Simulation summary

According to hybrid DFT (HSE06), a Ru substitutional on Ga (Ru_Ga) in gallium monophosphide (minimum-energy configuration at every charge state) (remark: the spin is unsure; not checked against measurements) has a relaxation volume (charge -1, Fermi level at the valence band top) of -3.6 Å³, a relaxation volume (charge -1, Fermi level at the conduction band bottom) of -0.4 Å³, a slope of the formation energy with tensile biaxial strain in the (001) plane (charge -1, Fermi level at the valence band top) of 23 meV/%, a slope of the formation energy with tensile strain under uniaxial stress along [110] (charge -1, Fermi level at the valence band top, minimum over orientations) of -11 meV/% and a slope of the formation energy with tensile strain under uniaxial stress along [110] (charge -1, Fermi level at the valence band top, maximum over orientations) of 33 meV/%. At the hybrid DFT (HSE06) level, Cl on C's site next to Mg on Si's site in 4H-SiC (space group P63mc) (in its lowest form at each charge) (remark: not checked against measurements) shows a relaxation volume (charge 0) of 16.8 Å³, a slope of the formation energy with tensile biaxial strain in the (001) plane (charge 0) of -438 meV/%, a slope of the formation energy with tensile strain under uniaxial stress along [100] (charge 0, minimum over orientations) of -220 meV/% and a slope of the formation energy with tensile strain under uniaxial stress along [100] (charge 0, maximum over orientations) of -145 meV/%. According to hybrid DFT (HSE06), a Mo substitutional on Zr (Mo_Zr) in monoclinic zirconium oxide (space group P2_1/c) (minimum-energy configuration at every charge state) (remark: not checked against measurements) has a relaxation volume (charge +2, Fermi level at the valence band top) of -4.1 Å³, a relaxation volume (charge +2, Fermi level at the conduction band bottom) of -5.3 Å³, a slope of the formation energy with tensile biaxial strain in the (001) plane (charge +2, Fermi level at the valence band top) of 180 meV/% and a slope of the formation energy with tensile strain under uniaxial stress along [100] (charge +2, Fermi level at the valence band top) of 102 meV/%. According to DD-r2SCAN, C on O's site next to F on O's site in alpha-Al2O3 (space group R-3c) (in its lowest form at each charge) (remark: the spin is unsure; not checked against measurements) has a relaxation volume (charge +1, Fermi level at the valence band top) of 6.8 Å³ and a relaxation volume (charge +1, Fermi level at the conduction band bottom) of 14.8 Å³. At the DD-r2SCAN level, a Sb substitutional on Y (Sb_Y) in cubic yttrium(III) oxide (minimum-energy configuration at every charge state) (remark: not checked against measurements) shows a relaxation volume (charge 0) of 2.1 Å³, a slope of the formation energy with tensile biaxial strain in the (001) plane (charge 0) of -21 meV/%, a slope of the formation energy with tensile strain under uniaxial stress along [110] (charge 0, minimum over orientations) of -9 meV/% and a slope of the formation energy with tensile strain under uniaxial stress along [110] (charge 0, maximum over orientations) of -8 meV/%. According to DD-r2SCAN, a P substitutional on N paired with a native Ga interstitial (P_N–Ga_i) in gallium mononitride (minimum-energy configuration at every charge state) (remark: not checked against measurements) has a relaxation volume (charge +1, Fermi level at the valence band top) of 32.2 Å³, a relaxation volume (charge +1, Fermi level at the conduction band bottom) of 38.2 Å³, a slope of the formation energy with tensile biaxial strain in the (001) plane (charge +1, Fermi level at the valence band top) of -424 meV/%, a slope of the formation energy with tensile strain under uniaxial stress along [100] (charge +1, Fermi level at the valence band top, minimum over orientations) of -202 meV/% and a slope of the formation energy with tensile strain under uniaxial stress along [100] (charge +1, Fermi level at the valence band top, maximum over orientations) of -83 meV/%. According to DD-r2SCAN, a La substitutional on Zr paired with an Y substitutional on Zr (La_Zr–Y_Zr) in zircon-type ZrSiO4 (minimum-energy configuration at every charge state) (remark: not checked against measurements) has a relaxation volume (charge -1, Fermi level at the valence band top) of 25.6 Å³ and a relaxation volume (charge -1, Fermi level at the conduction band bottom) of 21.3 Å³. According to hybrid DFT (HSE06), a Ca substitutional on Hf paired with a W substitutional on Hf (Ca_Hf–W_Hf) in monoclinic hafnium dioxide (minimum-energy configuration at every charge state) (remark: not checked against measurements) has a relaxation volume (charge 0) of 1.8 Å³, a slope of the formation energy with tensile biaxial strain in the (001) plane (charge 0) of -58 meV/% and a slope of the formation energy with tensile strain under uniaxial stress along [100] (charge 0) of -29 meV/%.